Calculations on SrCuPuO5 (C2/c) with r2SCAN+U yield a mean Bader charge (Sr) of 1.66 e, a mean Bader charge (Cu) of 1.16 e, a mean Bader charge (Pu) of 2.65 e and a mean Bader charge (O) of -1.09 e. With r2SCAN shifted to the HSE06 gap, we obtain for Cd4OS3 (Pmn21) a theoretical onset above band gap of 0.06 eV, an onset of direct absorption at 10 per μm of 3.07 eV, a direct absorption at 589 nm of 4.8 per μm and an efficiency of an ideal solar cell 0.5 μm thick by direct absorption of 25.7 %. With r2SCAN, we obtain for Sc3Zn2Al (Cmmm) a field gradient Vzz (Zn) of -0.38 ×10²¹ V/m², a field gradient's asymmetry (Zn) of 0.69, a quadrupole coupling size (Zn) of 1.12 MHz, a highest NQR line (Zn) of 0.313 MHz, a field gradient Vzz (Al) of 0.43 ×10²¹ V/m² and a field gradient's asymmetry (Al) of 0.67. Calculations on Cs2AgCrI6 (Fm-3m) with r2SCAN+U+rVV10 yield a quadrupole coupling size (I) of 862 MHz and a highest NQR line (I) of 259 MHz. Calculations on Sr2PtSbO6 (C2/m) with r2SCAN yield a shear modulus of 47.9 GPa, a Young's modulus of 127 GPa, a Poisson ratio of 0.33, a density of 6.93 g/cm³, a hydrostatic bulk modulus of 114 GPa and a universal anisotropy index of 2.2. With r2SCAN, we obtain for WFeRh2 (P4/mmm) a theoretical band gap with spin-orbit coupling of 0.00 eV. With r2SCAN+rVV10, we obtain for RbTbSnBr6 (P312) a mean electron mass of 1.70 electron masses. Calculations on PbHBrF2 (P21/m) with r2SCAN shifted to the HSE06 gap yield an onset of direct absorption at 1 per μm of 4.70 eV, a theoretical onset above band gap of 0.43 eV, an onset of direct absorption at 10 per μm of 4.78 eV, a direct absorption at 589 nm of 0.00 per μm and an efficiency of an ideal solar cell 0.5 μm thick by direct absorption of 0.0 %. With r2SCAN, we obtain for CoNiPd2 (P-1) a field gradient Vzz (Co) of 2.42 ×10²¹ V/m², a field gradient's asymmetry (Co) of 0.42, a quadrupole coupling size (Co) of 24.6 MHz, a highest NQR line (Co) of 5.17 MHz, a field gradient Vzz (Ni) of 1.48 ×10²¹ V/m² and a field gradient's asymmetry (Ni) of 0.17. With r2SCAN+U, we obtain for BaCeCl4 (C2/c) a nearest neighbours (Ce–Cl) of 2.99 Å and a nearest neighbours (Ba–Cl) of 3.16 Å. With r2SCAN with spin–orbit coupling, we obtain for C12H17ClFNO (P21) a valence spin splitting of 0.00 meV and a conduction spin splitting of 0.00 meV. With r2SCAN+rVV10, we obtain for Sn5AsTe4 (I4) an interband ε2 (3 eV) of 16 and an interband ε2 (5 eV) of 3.1. Calculations on Ba2Pd6AuSi (C2/m) with r2SCAN yield an interband ε2 (3 eV) of 11 and an interband ε2 (5 eV) of 4.7. Calculations on Cs2UI6 (Fm-3m) with r2SCAN+U yield a volume of 48.9 Å³ per atom. Calculations on CuCo4FeSe8 (F-43m) with r2SCAN yield a shear modulus of 46.1 GPa, a Young's modulus of 119 GPa, a Poisson ratio of 0.29, a density of 6.52 g/cm³, a hydrostatic bulk modulus of 95.0 GPa and a universal anisotropy index of 0.02. With r2SCAN, we obtain for SrPd2Al3 (Cmcm) an interband ε2 (0.5 eV) of 67, an interband ε2 (0.75 eV) of 52, an interband ε2 (1 eV) of 27, an interband ε2 (1.25 eV) of 17, an interband ε2 (1.5 eV) of 14 and an interband ε2 (2 eV) of 14.